Calculated properties

At the PBEsol level, Si: silicon with 2 Sn added and 3 Si removed, structure 2ba9f5 shows a total energy change from the initial state of -0.11 eV.